| Formula | Symmetry | Case | Theory | Remark | Result |
|---|---|---|---|---|---|
| silver niobium oxide (AgNb3O8) | Cm | - | r2SCAN+rVV10 | - | energy of formation -2.50 eV/atom |
| titanium silicide (Ti5Si3) | P6_3/mcm | substitutional Sb on the Ti site (Sb_Ti) (15-fold site), site fraction 1/20 | PET-MAD-S 1.6 (machine-learned potential) | - | substitution energy 2.28 eV |
| La8PtAs3Te4 | R-3m | substitutional S on the Te site (S_Te) (site 1 of 2), site fraction 1/8 | HSE06 | - | density of states within about 0.4 eV of the Fermi level 0.478 states/eV per atom |
| strontium platinum germanide (SrPtGe) | P2_13 | (001) facet, t_film = 13.2 Å | HISS | doubtful: it includes the strain energy of another functional's geometry | surface energy 1.11 J/m2 |
| AlNbO4 | P2/c | (001) surface, 9.7 Å film | HSE03 | - | computed smallest direct gap 4.059 eV |
| Na2Al2SSe3 | C2 | neutral interstitial O atom (O_i), 48 atoms per supercell | MN15 | - | computed widest gap near the Fermi level 5.156 eV; computed gap between filled and empty levels 5.156 eV |
| potassium silver fluoride (KAgF4) | I4/mcm | substitutional O on the F site (O_F), with 12.5% oxygen | PBEsol | - | net spin moment of the cell 1 μB; largest spin moment on one atom 0.783 μB |
| ScGeSbSe4 | R3m | neutral Se vacancy (V_Se) (next to 3 Sc), 28-atom simulation cell, with respect to the elemental phases | r²SCAN | doubtful: it includes the strain energy of another functional's geometry | defect formation energy 4.02 eV |
| thortveitite (Sc2Si2O7) | C2/m | substitutional Pb on the Sc site (Pb_Sc), site fraction 1/6 | vdW-DF-cx | - | net spin moment of the cell 1 μB; largest spin moment on one atom 0.253 μB |
| CaSc2Pd2 | P4/mbm | neutral Pd interstitial, 30-atom cell, from the pure elements | PBEsol | - | defect formation energy -0.60 eV |
| intermetallic RuCu4Al5 | Cm | neutral antisite Ru on the Al sublattice (Ru_Al) (next to 5 Al, 5 Cu and 1 Ru), 30-atom simulation cell, with respect to the elemental phases | r2SCAN+SOC | doubtful: it includes the strain energy of another functional's geometry | defect formation energy 1.75 eV |
| rhombohedral Bi2Te3 | R-3m | Ru substituting for Bi, 1 in 14 | HSE06 | doubtful: it includes the strain energy of another functional's geometry | substitution energy 0.92 eV |
| intermetallic Cu3Al4(11-20) slab | R-3m | t_film = 4.2 Å | PBEsol | - | work function 4.47 eV |
| strontium iridium germanide (Sr2Ir5Ge4) | Fmmm | neutral Ir vacancy (V_Ir) (site 2 of 3), 33 atoms per supercell | LDA | - | density of states within about 0.4 eV of the Fermi level 0.405 states/eV per atom |
| In4GaPSb4 | Cm | - | r²SCAN | - | shortest distance between two atoms 2.569 Å |
| tantalum niobium carbide (TaNb2C2) | R-3m | substitutional Sc on the Nb site (Sc_Nb), site fraction 1/14 | r2SCAN+SOC | - | density of states within about 0.4 eV of the Fermi level 0.335 states/eV per atom |
| Sr2OTe(110) slab | Cmcm | t_film = 12.2 Å | r²SCAN | - | surface energy 0.69 J/m2 |
| TaMoS2Se2 | Pmc2_1 | 2D sheet, 4-layer slab | r2SCAN+rVV10 | - | cleavage energy 0.39 J/m2 |
| KCeSiS4 | P2_1 | - | PBEsol+D3(BJ) | - | largest spin moment on one atom 0.916 μB |
| intermetallic SrAgCu2(11-20) slab | R3m | t_film = 4.3 Å | r²SCAN | - | work function 3.68 eV |
| Hf6Ta2C5N3 | Pm | neutral Hf vacancy (V_Hf) (site 6 of 6), 32-atom simulation cell, with respect to the elemental phases | PET-OMAD-S (machine-learned potential) | - | defect formation energy 6.64 eV |
| In2BiSbO8 | Immm | - | HSE06 | doubtful: it includes the strain energy of another functional's geometry | energy of mixing from InBiO4 and InSbO4 in the Cmmm structure 1.698 meV/atom |
| Ga3AlSeTe5 | Cm | - | PBEsol | - | mean electron mass 0.15 m_e |
| intermetallic Ru2PtCoAl4 | P4/mmm | substitutional Fe on the Ru site (Fe_Ru) (site 1 of 2), site fraction 1/8 | PET-OMat-S (machine-learned potential) | - | substitution energy 0.74 eV |
| intermetallic MnCu3Al4(110) slab | P4/mmm | t_film = 4.1 Å | PBEsol | - | work function 4.57 eV |
| Mg3BN3 | P4/mmm | substitutional Be on the B site (Be_B), site fraction 1/8 | SOGGA | doubtful | substitution energy 0.79 eV |
| ordered In0.75Al0.25As(11-20) slab | P3m1 | t_film = 4.2 Å | r2SCAN+rVV10 | - | electron affinity 3.55 eV |
| CdSnO3 | P21/m | (010) surface, 9.8 Å film | LDA | doubtful: it includes the strain energy of another functional's geometry | surface energy 1.39 J/m2 |
| Sr3Ga2O6 | I4/mmm | (101) surface, 7.6 Å film | PBEsol | - | ionization energy 4.97 eV |
| intermetallic PtNi2 | - | (001)-cut slab, ≈11 Å thick, Ni → Fe substitution at the outermost Ni sites | r²SCAN | - | density of states within about 0.2 eV of the Fermi level 0.976 states/eV per atom; spin polarisation near the Fermi level -77.83 %; largest spin moment on one atom 3.420 μB |
| intermetallic Ca3Pt4Zn7 | P-1 | - | r2SCAN+SOC | - | density of states within about 0.4 eV of the Fermi level 0.366 states/eV per atom |
| rubidium scandium telluride (RbScTe2) | R-3m | (11-20) facet, t_film = 6.4 Å | r²SCAN | - | ionization energy 4.19 eV |